compound & space group & case & method & remark & result & observed \\
\hline
ZnPt5Co4 & P4/mmm, #123 & - & HSE06 & - & calculated bandgap energy 0.00 eV & - \\
Bi3Pd2Sr2 & - & (100)-oriented film, approximately 11 Å thick, indexed in the ordered unit cell, with Sb on the outermost Bi sites & TM & - & WF 3.10 eV & - \\
GaMo2C MAX phase & P6_3/mmc, #194 & Ru_Mo center, 1-in-16 replacement & r2SCAN+rVV10 & - & substitutional energy 0.73 eV & - \\
Cs2Ge3Te5 & C2/m & - & r2SCAN & - & atomic volume 39.0 A^3/atom & - \\
Sc5GeSe2S3 & C2/m, #12 & - & LDA & doubtful: it includes the strain energy of another functional's geometry & formation energy referenced to the C2/m phases of Sc5GeSe5 and Sc5GeS5 12.46 meV atom⁻¹ & - \\
CaAgGe2 & Pnma & (110) surface, 9.2 Å film & HSE06 & - & calculated bandgap energy 0.00 eV & - \\
IrCo2Ni2Al5 & P4mm & - & PBEsol & - & net magnetic moment μ 0.11 μB per atom & - \\
L12 FeNi3 & - & - & r2SCAN+rVV10 & - & density of electronic states g(E) within roughly 0.4 eV on either side of the Fermi level 0.601 states/eV per atom; spin polarization P close to the Fermi level -56.72 %; largest local spin magnetic moment μ_spin 3.197 μ_B & ordered moment 2.97 μB (Cu3Au type (L1_2), for Fe, 298 K, neutron diffraction and magnetization) \\
Ni4La2P3 & I-4m2, #119 & (100)-oriented surface, 3.9 Å thick film & PBEsol & - & WF 3.82 eV & - \\
Ta2BP & P6_3/mmc, #194 & (11-20)-oriented surface, 5.0 Å thick film & HSE06 & - & WF 4.40 eV & - \\
Ga3ZnY & - & (100)-oriented film, about 8 Å thick, with tin in place of the outermost gallium & r2SCAN & doubtful & density of electronic states g(E) within roughly 0.2 eV on either side of the Fermi level 0.317 states/eV per atom & - \\
Ba2Ag2AsSb & P-6m2 & (11-20) surface, 9.4 Å film & SG4 & doubtful: it includes the strain energy of another functional's geometry & surface energy γ 0.72 J/m^2 & - \\
ordered PdTeSe0.5S0.5 & P2_1, #4 & (100)-oriented surface, 18.3 Å thick film & r2SCAN & - & density of electronic states g(E) within roughly 0.2 eV on either side of the Fermi level 0.304 states/eV per atom & - \\
ordered Sn4BiAs0.5P1.5 & Pm, #6 & - & HSE06 & doubtful: it includes the strain energy of another functional's geometry & enthalpy of formation 0.09 eV/atom & - \\
CdZn4S2Te3 & R3m & (11-20) surface, 6.2 Å film & LDA & doubtful: it includes the strain energy of another functional's geometry & surface energy γ 0.42 J/m^2 & - \\
zinc metasilicate (ZnSiO3) & Ibam, #72 & Bi_Si center, 1-in-8 replacement & HSE06 & - & ⟨dNN⟩ (dopant site, 4-fold coordination) 2.065 Å; per-atom volume change ΔV/V0 1.294 % & - \\